N2H4 on the (111) surface of rhodium precovered with 4.0 NH species per nm², slab cell with a surface area of 1.01 nm²
functional: optB88-vdW//rev-vdW-DF2
remark: the same calculation in rev-vdW-DF2 missed its lab check on clean surfaces
E_ad (negative = bound): -1.22 eV
shift in adsorption energy vs. the clean surface (positive if weaker): 0.30 eV

hydroxylated bixbyite In2O3(111), with 3.4 bridging OH per nm², after adsorbing 4.5 HCl per nm², 1.78 nm² cell
functional: r²SCAN+rVV10
remark: a rebuilt layer, which a real surface needn't reach
mean net atomic charge (Bader) of added Cl with 1 In neighbours: -0.66 e
average Cl–In bond length of added Cl bonded to 1 In: 2.473 Å

surface reaction SiH2OC(CF3)(CHC(CF3)(O))(ads) → hfac(ads) + SiH2(ads) on Ir(211), hfac: hexafluoroacetylacetonate
functional: harmonic transition-state theory on optB88-vdW//rev-vdW-DF2
remark: the same calculation in rev-vdW-DF2 missed its lab check on barriers; a pose with a barely broken bond is lower
log10 of the forward rate constant in s⁻¹ at 200 °C: 1.4
log10 of the forward rate constant in s⁻¹ at 300 °C: 3.5
log10 of the forward rate constant in s⁻¹ at 400 °C: 4.9

amorphous MoO3 with 4.1 OH per nm² (a model of molybdenum's native oxide), reaction O-H* + Hf(NMe2)4 → O-Hf(NMe2)3* + HNMe2 (Hf(NMe2)4 = tetrakis(dimethylamido)hafnium) at a full inhibitor layer of ethanol (bound by EtOH + OH* → C2H5O* + H2O; 3.4 per nm²), 1.46 nm² cell
functional: HSE06-D3(BJ)//r²SCAN+rVV10
remark: not checked against measurements; its electronic state is in doubt; may be too low, as electrons probably enter the slab's coarsely sampled conduction band; one patch of a glass that a learned potential made
reaction energy from the separated reactants to the separated products: -1.69 eV

amorphous In-Ga-Zn-O (In:Ga:Zn = 4:2:3), O atom (of a hydroxyl; neighbours In at 2.08 Å (which has 6 O), In at 2.20 Å (5 O); H at 0.971 Å; 0.97 Å from the defect) at interstitial H (charge +1; as a hydroxyl; nearest metals Ga at 2.4 Å, Zn at 2.5 Å, In at 2.5 Å, Zn at 2.7 Å and In at 2.7 Å)
functional: HSE06 on r²SCAN geometries
remark: such values missed their lab check; a learned potential made the glass; the sign means little, as η is near 1
NQCC C_Q for ¹⁷O: 6.84 MHz
electric-field-gradient (EFG) asymmetry η: 0.84

Ru(Me-amd)2(CO)2 adsorbed on Ru(0001) precovered with 10.1 H per nm², 1.59 nm² cell, Me-amd: N,N'-dimethylacetamidinate
functional: r²SCAN+rVV10//rev-vdW-DF2
remark: the same calculation in rev-vdW-DF2 missed its lab check on clean surfaces; the search may have missed a lower arrangement of the layer
E_ad (negative = bound): -3.60 eV
shift in adsorption energy vs. the clean surface (positive if weaker): 0.70 eV

a single Mo adatom on α-cristobalite SiO2(101) with 4.9 Si-CH3 per nm², unreacted with the surface
functional: HSE06+D3(BJ)//r²SCAN+rVV10
remark: the same calculation in r2SCAN+rVV10 missed its lab check; rests on an intact structure that is metastable against reacting with the surface
−E_ads, relative to the free atom (positive for stable adsorption): 0.38 eV

electron attachment to an isolated SbH2(NH2) molecule with dissociation into neutral SbH2 and the NH2⁻ anion
functional: r²SCAN-D4//ωB97X-D3(BJ)
remark: not checked against measurements
thermochemical reaction threshold ΔE(0 K): 1.83 eV

SiO2/Si(001) (model 2), added S atom (bonded to 2 Si at 2.10 to 2.16 Å with an angle of 103°; 0.9 Å into the Si from the interface) at a regular Si-Si bond with added S (charge 0; 1.6 Å into the Si from the interface) in a stack
functional: r²SCAN ΔSCF on HSE06 geometries
remark: atoms' shifts narrowly missed their lab check; one small model of the interface; the passivant doesn't stay bonded at the defect; the named bond stays whole, and another breaks
S 2p3/2 BE (vs. Si VBM, calibrated to one measured peak): 161.51 eV

amorphous Ga-Zn oxide (Ga:Zn = 2:1), Ga atom (neighbours O at 1.79, 1.84 and 1.85 Å; H at 1.60 Å; nearest metal Ga at 2.83 Å; 1.6 Å from the defect) at interstitial H (charge -1; as H on metal; nearest metals Ga at 1.6 Å, Zn at 1.8 Å, Ga at 2.9 Å, Ga at 3.2 Å and Zn at 3.2 Å)
functional: HSE06 on r²SCAN geometries
remark: such values missed their lab check; a learned potential made the glass; usually not the lowest form at this charge; includes a lasting rearrangement of the glass
⁷¹Ga C_Q: -10.1 MHz
electric-field-gradient (EFG) asymmetry η: 0.54

outward diffusion of F at the Cu(111) surface, 2.0 F atoms/nm², from its most stable site up to 2.15 Å deep to that on the surface
functional: BEEF-vdW + harmonic transition-state theory on rescaled rev-vdW-DF2 geometries and vibrations
remark: not checked against measurements; almost no barrier, so only a formal rate
log10 of the rate coefficient in 1/s at 200 °C: 13.0
log10 of the rate coefficient in 1/s at 300 °C: 13.0
log10 of the rate coefficient in 1/s at 400 °C: 13.0

Os surface vacancy on CsCl-structured OsSi(110) with mixed Os–Si termination, ideal truncation of the bulk crystal
functional: r2SCAN
remark: this method missed its lab check on pure metals' adatoms; uses lower magnetic states in which it wasn't relaxed; this ideal face wouldn't be stable in equilibrium
migration barrier along [001]: 2.10 eV
migration energy E_m for motion across [001]: 3.30 eV

gaseous AlH(CF3), name: hydrido(trifluoromethyl)aluminium
functional: ωB97M-V//ωB97X-D3(BJ)
E(cation, rearranged minimum) − E(cation, neutral geometry): -2.45 eV
change in anion energy upon geometry optimization from the neutral structure: -0.44 eV

diffusion of the Sc vacancy along the coincidence interface of Al3Sc(111) with Ta-terminated WC-type TaN(0001), 1:4 coincidence cell, rotation angle 0°, TaN strained by -1.6% and -1.6%
functional: PBEsol
remark: the same calculation in r2SCAN missed its lab check; an idealized interface
energy change on moving the defect from bulk Al3Sc to the boundary (negative if energetically favourable): 0.20 eV

gas-phase dissociation WOCl4(NHMe2) → WOCl3(NHMe2) + Cl
functional: ωB97M-V//ωB97X-D3(BJ)
remark: not checked against measurements
bond dissociation energy D_0: 2.18 eV

Pca21-phase HfO2 with Zr on 50% of cation sites, the Zr dopants taking adjacent cation planes normal to the polar phase's c axis in succession, Hf16Zr16O64 cell, zero applied stress, homogeneous P reversal with polar → spacer and spacer → polar layer transformation
functional: r2SCAN
remark: the same calculation in r2SCAN+rVV10 missed its lab check; another path to the same state is lower; real films switch at far lower fields
ideal coercive field from the steepest point of the switching energy profile, forward: 13.4 MV/cm
intrinsic switching field from the maximum slope of the energy path, backward: 13.7 MV/cm